At the ωB97M-V/SMD//B3LYP-D4 with no outer waters level, the aqueous conversion of [Ba(H3SiO4)(H2O)7]⁺ (dodecahedral, singlet, ligand bound by 1 OH, protonated at O ×2 and coordinated O) to [Ba(H3SiO4)(H2O)6]⁺ (pentagonal bipyramidal, singlet, ligand bound by 1 O, protonated at O ×3) (balanced by liquid water; ligand, in any protonation state: silicate) (remark: not checked against measurements) shows a standard Gibbs energy change (ΔG°, 25 °C) of 6.5 kJ/mol.